DFT results

Task: estimate the r2SCAN result for Ta₂NbW₈ intermetallic in C2/m, no. 12.
Answer: shortest distance from W to its first shell of neighbours 2.749 Å and longest distance from W to its first shell of neighbours 2.797 Å

Q: What does HSE06 give for huanzalaite (MgWO₄)?
A: The shortest distance from W to its first shell of neighbours is 1.789 Å and the longest distance from W to its first shell of neighbours is 2.125 Å.

Task: estimate the r2SCAN result for the strontium tungsten oxide Sr₂W₃O₈ in C2/m, no. 12.
Answer: shortest distance from W to its first shell of neighbours 2.019 Å and longest distance from W to its first shell of neighbours 2.140 Å

Task: estimate the r2SCAN result for the yttrium tungsten arsenide YWAs₃ in P2₁/m, no. 11.
Answer: shortest distance from W to its first shell of neighbours 2.360 Å and longest distance from W to its first shell of neighbours 2.615 Å